a Ga vacancy near the interface of Al2SiO5 on GaN(0001), 6.1 Å into the GaN from interface 1, the Ga face, (0001), of GaN against Al2SiO5, at a site bonded to 4 N by HSE06 (remark: one site in one model; a metastable level; a broken-symmetry spin state; this method missed its lab check) → Et − Ev (+1/0), GaN 0.76 eV, depth of the (+1/0) level below the GaN conduction band minimum 2.45 eV, (+1/0) charge transition level above the VBM of amorphous Al2SiO5 1.55 eV, trap level (+1/0) below EC of a-Al2SiO5 4.17 eV
interface-adjacent H interstitial in the HfO2/GaN(0001) heterostructure, depth 0.1 Å in GaN from interface 2 (N-polar (000-1) GaN/HfO2), q = +1: bonded to 1 N, q = -1: bonded to 3 Hf by r²SCAN (remark: one site in one model; a metastable level in HSE06; includes a wider rearrangement of the stack; the H stays a proton, with its electrons on the stack's own atoms; not converged with the cell's size; the same calculation in HSE06 missed its lab check) → Et − Ev (0/-1), GaN 0.63 eV
an O vacancy with added 2 H near the interface of SiO2 on the polar faces of GaN, 2.5 Å into the amorphous SiO2 from interface 1, the Ga face, (0001), of GaN against SiO2 by r²SCAN (remark: one site in one model; the defect moves or rebonds away from this site; the same calculation in HSE06 missed its lab check) → Et − Ev (+2/0), GaN 1.35 eV
O vacancy decorated with 2 H atoms in the interfacial region of Al2O3 on GaN(0001), 2.7 Å deep in a-Al2O3 on Ga-face GaN (0001), interface 1 by TASK (remark: one site in one model; the same calculation in HSE06 missed its lab check) → Et − Ev (+2/0), GaN 1.67 eV
Ga vacancy near the pseudomorphic Al0.25Ga0.75N/GaN(0001) interface, 6.1 Å deep in Al0.25Ga0.75N, from interface 2 (N-polar (000-1) GaN against Al0.25Ga0.75N), 4-fold N coordinated by HSE06 (remark: one site in one model; this method missed its lab check) → Et − Ev (0/-1), GaN 1.32 eV, depth of the (0/-1) level below the GaN conduction band minimum 1.89 eV, Et − Ev (0/-1), Al0.25Ga0.75N 1.58 eV, depth of the (0/-1) level below the Al0.25Ga0.75N conduction band minimum 2.13 eV, Et − Ev (-1/-2), GaN 1.67 eV, depth of the (-1/-2) level below the GaN conduction band minimum 1.54 eV
S_N at a two-Si-backed N dangling-bond site near the interface of Si3N4 with the polar faces of GaN, 2.5 Å deep in a-Si3N4 on N-face GaN (000-1), interface 2 by r²SCAN (remark: one site in one model; a metastable level in HSE06; the glass itself may hold the carrier; the same calculation in HSE06 missed its lab check) → Et − Ev (+2/+1), GaN 0.73 eV, Et − Ev (+1/0), GaN 0.94 eV